| Formula | Space group | Theory | Result |
|---|---|---|---|
| RbBiClF₃ | C2/m, No. 12 | r²SCAN | distance to the next valence band 0.02 eV |
| MgNi₂Sn₂ | Pmmn, No. 59 | r²SCAN | mean Bader charge (Mg) 1.59 e; mean Bader charge (Ni) -0.78 e; mean Bader charge (Sn) -0.02 e |
| Fe₂Pu₃N₆ | I4/mmm, No. 139 | r²SCAN | nearest neighbours (Fe–N) 1.81 Å; nearest neighbours (Pu–N) 2.27 Å |
| La₇Fe₂Bi₃ | Cmmm, No. 65 | r2SCAN+rVV10 | largest spin moment within a sphere 0.16 μB |